At the BLYP level, the neutral V_Hf defect in a sheet of Hf2TiTe6 (27-atom supercell, referenced to the pure elements) (remark: doubtful: it includes the strain energy of another functional's geometry) shows an energy of formation of 4.03 eV.
At the SCAN level, the neutral V_Ti defect (site 4 of 5) in tetragonal Ti5Al11 (P4mm) (32-atom supercell, Ti-rich conditions) (remark: doubtful: it includes the strain energy of another functional's geometry) shows an energy of formation of 2.02 eV.
According to LDA, the neutral Te_Pb defect in trigonal Pb2CdSe2Te (P-3m1) (24-atom supercell, referenced to the pure elements) (remark: doubtful: it includes the strain energy of another functional's geometry) has an energy of formation of 1.32 eV.
According to r2SCAN, the neutral V_Se defect (site 2 of 2) in tetragonal ordered ZnS0.25Se0.75 (I-42m) (32-atom supercell, referenced to the pure elements) has an energy of formation of 3.76 eV.